Calculated properties

- pristine GaP(110) surface, etch step COF2(g) → COF (on 1 P) + F (on 1 Ga) (COF2 breaking its C-F bond), 1.25 nm² supercell: rev-vdW-DF2//r2SCAN+rVV10 (remark: not checked against measurements; the path starts from an adduct; the saddle covers only a later part of the step; the saddle covers only part of the step) reverse activation energy 0.57 eV
- originally adsorbate-free Si(111) in the (2×2) adatom/rest-atom reconstruction, with 7.8 Cl nm⁻² added by adsorption, removal of one surface atom as SiCl4(g), 1.53 nm² supercell: RPBE//r2SCAN+rVV10 (remark: not checked against measurements; a rebuilt layer, which a real surface needn't reach; an upper bound) lowest-energy removal cost among the sites examined, any ligands taken off the surface 2.19 eV
- CO on chlorinated α-Al2O3(0001) exposing 5.1 terminal Cl and 5.1 bridging OH per 100 Å², non-dissociative adsorption, θ = 0.73 nm⁻²: r2SCAN+rVV10 net QTAIM charge of the adsorbate 0.00 e, ΔE_vac on adsorption -0.16 eV
- substitutional Mn at a Si site of the coincidence interface joining Si-terminated CoSi2(111) to N-terminated wurtzite AlN(000-1), 1 solute per 1.10 nm², 9:13 surface unit cell match, twist angle 13.9°, AlN strain 0.7% and 0.7%: RPBE (remark: not checked against measurements; an idealized interface, with no sites tried inside the AlN) lowest segregation energy, referenced to a substitutional site in bulk CoSi2 (negative values favour segregation) -0.73 eV
- aqueous cleavage of the Si-C bond of Si(OH)2-CH2 in the ring Si(OH)2CH2(SiH2CH2) (a cluster model of SiC or SiCO) by F⁻, 3 additional explicit H₂O, etchant at 1 mol L⁻¹, associative reaction path: r2SCAN-D4/SMD//B3LYP-D4 (remark: this method missed its lab check; the change with temperature is unreliable) log₁₀(k_TST/s⁻¹) per bond (80 °C, [etchant] = 1 M) 1.8
- step CH3CH(CH3)OH* → CH3CH(CH2)OH* + H* on DMBD-precovered Ru(0001) (1.3 DMBD/nm²), 1.59 nm² cell, dmbd: 2,3-dimethylbutadiene: harmonic transition-state theory on RPBE//rev-vdW-DF2 (remark: may be too fast, as any rise to the separated fragments isn't counted; the reactant is unbound in this method, so this means little) log10 k_fwd (s⁻¹) at 200 °C 1.6, log10 k_fwd (s⁻¹) at 300 °C 3.5, log10 k_fwd (s⁻¹) at 400 °C 4.7
- gaseous Ta(OMe)3, name: trimethoxotantalum: binary-encounter-Bethe (BEB) theory on G0W0 levels//ωB97X-D3(BJ) (remark: not checked against measurements) 8 eV total electron ionisation (EI) cross-section 1.41 Å², 10 eV total electron ionisation (EI) cross-section 2.38 Å², 12 eV total electron ionisation (EI) cross-section 3.45 Å², 15 eV total electron ionisation (EI) cross-section 5.58 Å², 20 eV total electron ionisation (EI) cross-section 9.69 Å², 30 eV total electron ionisation (EI) cross-section 15.5 Å²
- N on O's site in amorphous In-Ga-Zn oxide (In:Ga:Zn = 3:1:2), at an O site originally bonded to Zn at 1.93 Å, In at 2.17 Å, Zn at 2.22 Å, In at 2.26 Å, Fermi level at the conduction band minimum, against ½N2 and ½O2: HSE06 (remark: a learned potential made the glass; not checked against measurements, and a related check on crystals missed; one site in one model; includes a lasting rearrangement of the glass) formation energy in charge state +1 5.20 eV
- CH3CHOH adsorbed on the Ir(111) surface precovered with 7.8 × 10^14 CO/cm², supercell area of 1.03 nm²: RPBE//rev-vdW-DF2 (remark: the same calculation in rev-vdW-DF2 missed its lab check on clean surfaces; the layer rearranges into a higher form than its reference, and a lower one may exist) energy of formation from CH4(g), H2O(g) and H2(g) 3.51 eV, change in adsorbate binding energy from the clean surface (positive = weakened, negative = strengthened) 1.17 eV
- AlN, vacant N site paired with Si at the Al position, overall spin moment 0 μB when the defect charge is +2, 1 μB when it is +1: HISS (remark: the pair isn't bound at some charges) mass-weighted structural difference ΔQ = (Σ m_i ΔR_i²)^½ between charge states +2 and +1 2.16 amu^½ Å, maximum ionic displacement between the +2 and +1 charge states 0.25 Å
- amorphous In-Ga-Zn oxide (In:Ga:Zn = 1:3:6), Zn atom (neighbours O at 1.95, 1.97, 2.00 and 2.12 Å; nearest metal Zn at 2.82 Å; 4.72 Å from the defect) at an O vacancy holding one H (charge 0; as H on metal; the missing O was bonded to 1 In, 2 Ga and 1 Zn; nearest metals Zn at 1.7 Å, Ga at 1.9 Å, Ga at 2.3 Å, In at 2.7 Å and Ga at 3.2 Å): HSE06 on r2SCAN geometries (remark: not checked against measurements; a learned potential made the glass; it may ionize in a larger cell; the isotropic part lacks core polarization; this form is never the stable one in HSE06) isotropic ⁶⁷Zn hyperfine coupling constant 41.6 MHz, ⁶⁷Zn HFC tensor principal value of least magnitude 36.0 MHz, intermediate-magnitude principal value of the ⁶⁷Zn hyperfine tensor 38.1 MHz, ⁶⁷Zn hyperfine principal value (largest in magnitude) 50.6 MHz
- bilayer of a-Al2O3 on top of a-In3GaZn2O8, Al atom (bonded to 5 O at 1.80 to 2.01 Å; 3.2 Å from the defect's centre; 1.8 Å into the amorphous Al2O3 from the interface) at an O vacancy (charge +2; 2.1 Å into the amorphous Al2O3 from the interface) in a stack: HSE06 (remark: one small model of the interface; includes a wider rearrangement of the stack; atoms move off their sites) ground-state IAO charge of Al 1.34 e
- an extra F atom in amorphous Ta50C25N25, in one cell, at the most stable site, with nearby atoms Ta 2.12, Ta 2.16, Ta 2.52 Å away: r2SCAN (remark: a most stable site has a host atom moved to another place, and a lower one may have been missed; a learned potential made the glass) AIM charge of F -0.79 e, approximate partial atomic volume of fluorine 9.7 Å³, max. displacement u_max of the host atoms (reached by Ta) 2.08 Å
- polar o-HfO2 with 6.25% of the cations replaced by Sr and 3.12% of the O sites left vacant as compensation, coherent with the (111) plane of the polar phase at 0% biaxial strain, in its own most stable orientation, one SQS supercell (Hf30Sr2O62): LDA (remark: not checked against measurements) pseudocubic lattice parameter, shortest axis 4.981 Å, middle pseudocubic lattice parameter 5.048 Å, max(a_pc, b_pc, c_pc) 5.204 Å
- one Br atom on freestanding graphene with a single-ring hole passivated by 6 H atoms, one on each rim atom, translocation transition state: r2SCAN+rVV10 (remark: the spin state depends on the k-mesh) total spin magnetic moment 0.96 μB
- Q³ α-cristobalite SiO2(101) surface (4.9 SiOH nm⁻²), band of the bend of CH bonded to two C and Ru (mixed with the C-C stretch of CH bonded to two C and Ru; the highest in wavenumber of 5 such; 2 modes per cell) at the reacting site before the step O-Ru(C5H5)* + HCOOH → O-Ru(O2CH)* + CpH (earlier: RuCp2 binds at O-H and loses Cp as CpH), 1.6 nm² surface cell: PBEsol (remark: such values missed their lab check in r2SCAN+rVV10) intensity-weighted ⟨ν̃_harm⟩ 1378 cm^-1
- interstitial Mo in amorphous Y2O3, for q = +3, averaged over cells with only the lowest-energy site of each counted: r2SCAN (remark: this method missed its lab check; a learned potential made the glass) nearest-neighbor distance of Mo 2.09 Å
- h-BN (P63/mmc), B on N's site next to interstitial H, at the measured lattice, charge +1, atom: N with 3 B at 1.40 to 1.48 Å, 2.2 Å from the defect: PBEsol ΔSCF on r2SCAN geometries (remark: such values missed their lab check) binding-energy shift of the N 1s photoemission peak from its position in the defect-free material 1.23 eV
- bixbyite In2O3 (#206), vacant In site paired with F at the O position, In site, CN = 6 (O), d_avg = 2.19 Å, M = 2 μB (q = +2), 1 μB (q = +1): HSE06 (remark: the same atoms are lower as another defect; such energies were too low in their lab check) vertical luminescence energy for conduction-band electron capture, initial defect charge +2 0.91 eV
- reaction Ti(CH3)2(Cp)* → Ti(CH3)(Cp)* + CH3* on Si/Ti-terminated C54-TiSi2(131) (axes a < b < c): r2SCAN+rVV10//rev-vdW-DF2 (remark: the same calculation in rev-vdW-DF2 missed its lab check) E_a from the adsorbed reactant 0.04 eV
- amorphous ZrO2 on amorphous Al2O3, O atom (bonded to 4 Zr at 2.11 to 2.36 Å; 2.2 Å from the defect's centre; 5.9 Å into the amorphous ZrO2 from the interface) at an O vacancy (charge +1; spin moment 1 μB; 5.6 Å into the amorphous ZrO2 from the interface) in a stack: HSE06 (remark: one small model of the interface; includes a wider rearrangement of the stack) ground-state IAO charge of O -0.81 e
- the gas-phase abstraction Co(acac)2 + CH3 → Co(CH3C(O)CHC(CH2)O)(acac) + CH4, acac: acetylacetonate: ωB97X-D3(BJ) Hirshfeld stockholder charge on the first product's cobalt atom 0.42 e, new C–H bond length in the second product 1.10 Å, second-product Mayer bond order for the newly created C–H bond 1.00, Hirshfeld charge on C in the second product -0.17 e
- polar o-ZrO2 with 6.25% of the cations replaced by Lu and 1.56% of the O sites left vacant as compensation, (001) film with ε_xx = ε_yy = +2% in the film plane, one Zr30Lu2O63 SQS supercell, homogeneous reversal via space group Pbcm, O atoms traversing the cation planes: r2SCAN (remark: not checked against measurements) polarization reversal barrier 159.6 meV per formula unit, relative energy of the reversed state (initial state = 0, dopants not redistributed) 2.5 meV per formula unit, spontaneous polarization P_s (half the switched charge along c) 71.0 μC cm⁻²
- aqueous reaction Si(NH2)F2-N(SiH3)2 + H2F3⁻ (Si–N scission, SiN_x cluster model), 3 additional explicit H₂O, etchant at 1 mol L⁻¹, associative reaction path: ωB97M-V/SMD//B3LYP-D4 (remark: this method missed its lab check) electronic energy of the reactant complex relative to the isolated reactants -28.8 kJ/mol, E_el(TS1) − E_el(separated reactants) for Si–F bond formation with H transfer -27.4 kJ/mol, electronic energy of intermediate 1 (adduct) referenced to the infinitely separated reactants -79.8 kJ/mol, second-step (2 H transfers) transition-state electronic energy relative to the reactants at infinite separation -78.2 kJ/mol, INT2 (adduct) electronic energy relative to infinitely separated reactants -118.2 kJ/mol, E_rel(TS3) vs. separated reactants, Si-F forming, one H transferred -100.4 kJ/mol